Calculated properties

Calculations on Rb3KCu2P2 in Pm with r²SCAN yield a length of lattice vector a of 6.229 Å, a lattice parameter b of 5.906 Å and a cell length c of 6.500 Å.
With PET-OMat-S (machine-learned potential), we obtain for In6TeSe3S4 in P1 a polycrystalline shear modulus in the Voigt-Reuss-Hill approximation of 22.42 GPa, a Hill Young's modulus EH of 56.06 GPa, a highest Gamma-point phonon wavenumber of the calculated cell of 219.8 cm⁻¹, a formation energy referenced to the C2/m phases of In3Se2S2 and In3Te2S2 of 2.982 meV per atom, a polycrystalline Poisson's ratio ν (Hill average) of 0.250 and a longitudinal wave velocity of the polycrystalline aggregate of 3.502 km s⁻¹.
Calculations on the (110) surface of Sr4Cu2Al3 in C2/m (15.5 Å film) with r2SCAN+SOC yield a work function φ of 2.59 eV.
With PBEsol, we obtain for the (11-20) surface plane of CoNi2Cu in R-3m (4.9 Å thin film) a surface energy per unit area of 2.56 J/m².